Simulation summary

r²SCAN predicts that ScRuGe (Pnma) has a reflectance at a wavelength of 450 nm of 46 %, a reflectance at a wavelength of 550 nm of 50 %, a reflectance at a wavelength of 633 nm of 50 % and a reflectance at a wavelength of 650 nm of 50 %.

r²SCAN+rVV10 predicts that BaFScTe<sub>2</sub> (P4/mmm) has a shear modulus of 34.4 GPa, a tensile modulus of 85.6 GPa, a Poisson ratio (ν) of 0.25, a ρ of 5.42 g/cm3, a K of 55.9 GPa and a universal anisotropy factor A<sub>U</sub> of 0.40.

r²SCAN predicts that Ag<sub>5</sub>Cl<sub>2</sub>PSe<sub>4</sub> (Amm2) has an energy separation between the two highest valence bands of 0.09 eV.

r²SCAN predicts that Sr5LaZn6 (Cmmm) has a Sr-4d N(E<sub>F</sub>) per eV per Sr atom of 0.69, a La-5d N(E<sub>F</sub>) per eV per La atom of 1.12, a La-4f N(E<sub>F</sub>) per eV per La atom of 0.17 and a Zn-3d N(E<sub>F</sub>) per eV per Zn atom of 0.006.

r²SCAN predicts that Ni2PtCu (Cmmm) has an absorptive part ε<sub>2</sub> of the interband dielectric function averaged from 800 to 2500 nm of 43.

r²SCAN+rVV10 gives Cl<sub>6</sub>KPdZn (C2) a V/N of 26.0 Å3/atom.

r²SCAN predicts that Ni<sub>6</sub>Rh<sub>2</sub>Zn (C2/m) has a smallest nickel–nickel separation d<sub>min</sub> of 2.47 Å, a NN Ni–Rh separation of 2.51 Å and a NN Ni–Zn separation of 2.54 Å.

r²SCAN predicts that CuSe<sub>5</sub>Sr<sub>2</sub>Ti (Cmc2<sub>1</sub>) has an average Sr Bader charge of 1.51 e, an average Cu Bader charge of 0.43 e, an average Ti Bader charge of 1.75 e and an average Se Bader charge of -1.04 e.

r²SCAN predicts that ThAl (Cmcm) (remark: metallic, and in good metals electrons carry most of the heat) has a Pugh ratio (K/G) of 1.80, a longitudinal sound velocity of 4.04 km/s, a transverse acoustic velocity of 2.28 km/s, an average speed of sound of 2.54 km/s, a Θ<sub>D</sub> of 252 K and a minimal lattice thermal conductivity (k<sub>min</sub>) of 0.53 W/m-K.

r²SCAN gives AlGaScY (F-43m) a reflectance at a wavelength of 450 nm of 59 %, a reflectance at a wavelength of 550 nm of 60 %, a reflectance at a wavelength of 633 nm of 59 % and a reflectance at a wavelength of 650 nm of 59 %.

r²SCAN gives InSc<sub>2</sub>Ti (Cmcm) a V/N of 21.8 Å3/atom.

r²SCAN predicts that CoFeSnZr (F-43m) has an imaginary part of the dielectric constant due to interband transitions at 0.5 eV of 36, an imaginary part of the dielectric constant due to interband transitions at 0.75 eV of 34, an imaginary part of the dielectric constant due to interband transitions at 1 eV of 20, an imaginary part of the dielectric constant due to interband transitions at 1.25 eV of 19, an imaginary part of the dielectric constant due to interband transitions at 1.5 eV of 17 and an imaginary part of the dielectric constant due to interband transitions at 2 eV of 15.

r²SCAN predicts that Dy2Cu2In (P4/mbm) has a main component V<sub>zz</sub> of the EFG tensor at Cu of 4.76 ×10²¹ V/m², an electric field gradient asymmetry η at the copper nucleus of 0.67, an unsigned quadrupole coupling constant (QCC) of Cu of 25.3 MHz, a highest Cu NQR frequency of 13.6 MHz, a main component V<sub>zz</sub> of the EFG tensor at In of 9.92 ×10²¹ V/m² and an electric field gradient asymmetry η at the indium nucleus of 0.00.

r²SCAN predicts that FeHfSn (P-62m) has an E<sub>f</sub> of -0.18 eV per atom.

r²SCAN gives BaIrPd2In4 (R-3m) a n(In 5s) per atom summed over filled states of 1.2, an occupied In 5s band centre relative to E<sub>F</sub> of -5.73 eV, a n(In 5p) per atom summed over filled states of 2.2 and an occupied In 5p band centre relative to E<sub>F</sub> of -3.03 eV.

r²SCAN gives CaFe2O4-type NaO<sub>4</sub>Ru<sub>2</sub> a second-order elastic constant C<sub>44</sub> of 75.0 GPa, a second-order elastic constant C<sub>55</sub> of 55.7 GPa and a second-order elastic constant C<sub>66</sub> of 64.8 GPa.

r²SCAN predicts that O<sub>15</sub>P<sub>4</sub>SiY<sub>2</sub> (P2<sub>1</sub>2<sub>1</sub>2) has a band gap pressure coefficient of 54.0 meV/GPa, a calculated dE_g/d ln V of -2.53 eV and a K of 46.9 GPa.

r²SCAN+rVV10 shifted to the HSE06 gap predicts that C<sub>14</sub>H<sub>14</sub>BrNO<sub>3</sub> (P-1) has a refractive index extrapolated to infinite wavelength of 1.83, an ε<sub>∞</sub> of 3.35, a refractive index n (λ = 589 nm) of 1.92, a birefringence in the long-wavelength limit of 0.414, a refractive-index anisotropy at 589 nm of 0.545 and an Abbe's number of 11.

r²SCAN predicts that Al<sub>4</sub>LaPt<sub>2</sub> (Pnma) has a bulk modulus K of 116 GPa.

r²SCAN+rVV10 predicts that tantalum trisulfide (P2<sub>1</sub>/m) has a mean Bader atomic volume of tantalum of 11.4 Å^3 and a mean Bader atomic volume of sulfur of 21.2 Å^3.

r²SCAN+U predicts that La2NiInO6 (P21/c) has a main component V<sub>zz</sub> of the EFG tensor at La of -12.1 ×10²¹ V/m², an electric field gradient asymmetry η at the lanthanum nucleus of 0.31, an unsigned quadrupole coupling constant (QCC) of La of 60.3 MHz, a highest La NQR frequency of 12.8 MHz, a main component V<sub>zz</sub> of the EFG tensor at Ni of -3.20 ×10²¹ V/m² and an electric field gradient asymmetry η at the nickel nucleus of 0.06.

r²SCAN gives Co<sub>5</sub>Fe<sub>6</sub>Mn (Cmmm) a V/N of 11.6 Å3/atom.

r²SCAN gives Al<sub>2</sub>La<sub>5</sub>Sn<sub>5</sub> (C2/m) a mean Bader atomic volume of lanthanum of 25.8 Å^3, a mean Bader atomic volume of aluminum of 18.5 Å^3 and a mean Bader atomic volume of tin of 38.3 Å^3.

r²SCAN gives Al<sub>4</sub>CuZn (I4<sub>1</sub>/amd) a Re(ε) at 633 nm of 18 and a dielectric loss factor ε″ at 633 nm wavelength of 11.